| crystal | case | functional | remark | result |
|---|---|---|---|---|
| H interstitial in low-density amorphous InGaZnO$_{4}$ (5.53 g/cm³) | Fermi level at the conduction band edge, relative to ½H$_{2}$ | r2SCAN | a learned potential made the glass; not checked against measurements | standard deviation over samples of the lowest formation energy among all sites, charge +1 0.12 eV; between-sample standard deviation of the formation energy at the energetically most favorable site for charge -1, with the -1 state restricted to the hydride 0.23 eV |
| an O vacancy in amorphous In-Ga-Zn oxide (In:Ga:Zn = 5:1:6) | Fermi level at the conduction band minimum, against ½O2 | r2SCAN | a learned potential made the glass; not checked against measurements | standard deviation over samples of the lowest formation energy among all sites, charge +2 0.32 eV; standard deviation over samples of the lowest formation energy among all sites, charge 0 0.18 eV |
| vacant O site in amorphous In–Zn oxide (In:Zn = 1:2) | Fermi level at the conduction band edge, relative to ½O$_{2}$ | HSE06 | a learned potential made the glass; not checked against measurements | standard deviation over samples of the lowest formation energy among all sites, charge +2 0.28 eV; standard deviation over samples of the lowest formation energy among all sites, charge 0 0.25 eV |
| vacant O site in amorphous In–Ga oxide (In:Ga = 3:1) | Fermi level at the conduction band edge, relative to ½O$_{2}$ | HSE06 | a learned potential made the glass; not checked against measurements | standard deviation over samples of the lowest formation energy among all sites, charge +2 0.24 eV; standard deviation over samples of the lowest formation energy among all sites, charge 0 0.12 eV |
| an O vacancy in amorphous In-Ga-Zn oxide (In:Ga:Zn = 10:1:1) | Fermi level at the conduction band minimum, against ½O2 | HSE06 (relaxed in HSE06) | a learned potential made the glass; not checked against measurements | standard deviation over samples of the lowest formation energy among all sites, charge +2 0.22 eV; standard deviation over samples of the lowest formation energy among all sites, charge 0 0.23 eV |